DFT results

We ran GGA-PBEsol on InAlSb₂ (P3m1) and found that its volume is 31.9 Å³/atom.
When Ge_{Zn}⁰ in MgZnGeO₄ (I2₁2₁2₁) (28-atom supercell) is calculated with GGA-PBE, the calculated widest gap near the Fermi level is 1.417 eV and the calculated gap between filled and empty levels is 1.417 eV.
We ran GGA-PBE on Ca₆AuMg(010) surface (C2/m) (8.7 Å thick film) and found that its density of states within about 0.2 eV of the Fermi level is 1.010 states/eV per atom.
We ran GGA-PBE on Ge_{Si} (next to 4 Si, 3 Ta and 1 Ti) in TiTaSi₄ (P-1) (site fraction 1/24) and found that its density of states within about 0.4 eV of the Fermi level is 0.424 states/eV per atom.